First-principles data

orthorhombic intermetallic Ca3Ni2Zn9 (space group Immm, no. 71); r²SCAN; elastic stiffness C11 137 GPa; elastic stiffness C12 44.8 GPa; elastic stiffness C13 52.9 GPa; elastic stiffness C22 88.4 GPa; elastic stiffness C23 47.7 GPa; elastic stiffness C33 96.2 GPa
monoclinic Ag7S3Se (space group Cm, no. 8); r²SCAN; ρλ along the worst axis 161 ×10⁻¹⁶ Ω m²
cubic intermetallic SrPb3 (space group Pm-3m, no. 221); r²SCAN; absorption cross section per particle volume (C_abs/V) for a small sphere immersed in water, 400 to 700 nm 10 μm²/μm³; absorption cross section per particle volume (C_abs/V) for a small sphere immersed in water, 700 to 1350 nm 1.7 μm²/μm³
Ba2SiTe4 (space group P21/m); HSE06; calculated band gap 1.77 eV
tetragonal intermetallic TiPdPt2 (space group P4/mmm, no. 123); r²SCAN; imaginary part of the interband dielectric function at 3 eV 33; imaginary part of the interband dielectric function at 5 eV 6.6
La2YScSb4 (space group P2/m); r²SCAN+rVV10; partial DOS of La 5d states at EF per eV and La atom 0.13; partial DOS of La 4f states at EF per eV and La atom 0.030; partial DOS of Y 4d states at EF per eV and Y atom 0.10; partial DOS of Sc 3d states at EF per eV and Sc atom 0.11; partial DOS of Sb 5s states at EF per eV and Sb atom 0.00; partial DOS of Sb 5p states at EF per eV and Sb atom 0.085
orthorhombic intermetallic Sc3RhZn2 (space group Cmmm, no. 65); r²SCAN; R(450 nm) 43 %; R(550 nm) 46 %; R(633 nm) 49 %; R(650 nm) 49 %
6H-perovskite Ba3Ir2O9Y; HSE06; calculated band gap in one spin channel 1.33 eV
trigonal VWP2 (vanadium tungsten phosphide) (space group P-3m1, no. 164); r²SCAN; L* value 77; CIE a* -1; b* 4; C*ab 4
monoclinic K2TlCu2Cl6 (potassium thallium copper chloride) (space group C2/m, no. 12); r²SCAN+U+rVV10; Cu–Cl nearest-neighbor distance 2.19 Å; Tl–Cl nearest-neighbor distance 3.09 Å; K–Cl nearest-neighbor distance 3.12 Å
orthorhombic intermetallic Sc3Ti (space group Pmm2, no. 25); r²SCAN; average volume of scandium atoms by Bader partitioning 17.9 Å3; average volume of titanium atoms by Bader partitioning 35.5 Å3
monoclinic Ag2NiCr2Se6 (silver nickel chromium selenide) (space group C2/m, no. 12); r²SCAN; hydrostatic bulk modulus 51.1 GPa
orthorhombic intermetallic La2Mg4IrAg (space group Amm2, no. 38); r²SCAN; unscreened free-carrier plasma energy ħω_p 2.91 eV; smallest eigenvalue of the unscreened plasma frequency tensor 1.88 eV; lowest-energy plasmon 11.26 eV; plasmonic FOM (−Re ε/Im ε) at 633 nm 0.27; αs (opaque sample) 40 %; daylight transmission at 10 nm thickness 25 %
monoclinic intermetallic Cu2In2Sn (space group C2/c, no. 15); r²SCAN; DOS at EF 0.31 per eV per atom
rhombohedral intermetallic ZrTi2Zn9 (space group R-3m, no. 166); r²SCAN; G-modulus 69.1 GPa; modulus of elasticity in tension 173 GPa; Poisson ratio (ν) 0.25; calculated density 7.15 g/cm3; hydrostatic bulk modulus 116 GPa; universal anisotropy index A^U 0.08
monoclinic CaNiF4 (calcium nickel fluoride) (space group C2/c, no. 15); HSE06; calculated smallest valence-to-conduction band separation at the same k-point 6.16 eV